With transition-state theory on HSE06-D3(BJ)//r2SCAN+rVV10, we obtain for the reaction Sn-O-H* + LaCp3 → Sn-O-La(C5H5)2* + CpH (next cycle's ligand exchange; following O-H* + SnCl4 → O-SnCl3* + HCl and then O-SnCl3* + H2O → O-SnCl2(OH)* + HCl and then O-SnCl2(OH)* + H2O → O-SnCl(OH)2* + HCl and then O-SnCl(OH)2* + H2O → O-Sn(OH)3* + HCl; the grafted Sn is bonded to one O and one OH of the surface) on α-cristobalite SiO<sub>2</sub>(101) with a single-silanol surface concentration of 4.9 × 10¹⁴ cm⁻² (periodic cell with a 1.63 nm² cross section) (remark: r2SCAN+rVV10 missed its lab check on barriers; the products lie above the transition state; the starting surface has a lower form) a log10 of the rate constant (s⁻¹) for reaction from the adsorbed state at 100 °C of 2.2, a log10 of the rate constant (s⁻¹) for reaction from the adsorbed state at 200 °C of 4.4, a log10 of the rate constant (s⁻¹) for reaction from the adsorbed state at 300 °C of 5.8 and a log10 of the rate constant (s⁻¹) for reaction from the adsorbed state at 400 °C of 6.8.